We ran HSE06 with spin-orbit coupling on MgN₃Ta₂ (space group P6₃/mcm, hexagonal) and found that its magnitude of the HSE06 energy of the closest Weyl/Dirac node relative to the Fermi level is 0.00 eV, its ΔkW of the Weyl points nearest EF (HSE06) is 0.00 Å⁻¹, its minimum bandgap over a sphere centred on the nearest Weyl or Dirac node, calculated with HSE06 is 0.061 eV and its log10 conduction-band electron density (cm⁻³, HSE06, T = 300 K) is 17.8. We ran HSE06 with spin-orbit coupling on As₃CuSn₂ (space group Cc, monoclinic) and found that its magnitude of the HSE06 energy of the closest Weyl/Dirac node relative to the Fermi level is 0.04 eV, its ΔkW of the Weyl points nearest EF (HSE06) is 0.015 Å⁻¹, its minimum bandgap over a sphere centred on the nearest Weyl or Dirac node, calculated with HSE06 is 0.002 eV and its log10 conduction-band electron density (cm⁻³, HSE06, T = 300 K) is 17.8.